formula  space group  method  static index of refraction (electronic only)  high-frequency dielectric constant ε_∞  n at 589 nm  birefringence in the long-wavelength limit  birefringence at a wavelength of 589 nm  E_onset (direct absorption, α = 1/μm) [eV]
AgBiPdSe3  P2_12_12_1  r²SCAN+rVV10 shifted to the HSE06 gap  4.11  16.9  4.29  0.476  1.058  1.27